Calculated properties

A two-dimensional crystal of MnFeP2O6 was studied in optB86b-vdW (remark: doubtful: the smearing may have much effect on the result), where its work function φ equals 6.31 eV.

A sheet of InBiPBr (+1% biaxial strain in its plane) was studied in LDA, where its work function φ equals 5.08 eV.